compound & symmetry & functional & anisotropy constant K in PBE [MJ/m³] & anisotropy energy per magnetic atom in PBE [meV] & orbital moment of the most magnetic atom in PBE [μB] \\
\hline
SrMnSi & P4/nmm, tetragonal & PBE with spin-orbit coupling in second variation & 0.34 & 0.151 & 0.008 \\
Mn$_{2}$WF$_{7}$ & C2/m, monoclinic & PBE with spin-orbit coupling in second variation & 7.66 & 2.476 & 0.008 \\
Co$_{4}$Ni & R$\bar{3}$m, rhombohedral & PBE with spin-orbit coupling in second variation & 0.40 & 0.027 & 0.090 \\